Ba<sub>3</sub>Cd<sub>2</sub>Sb<sub>4</sub>Sr (space group Cm); DFT-PBEsol; bulk modulus 33 GPa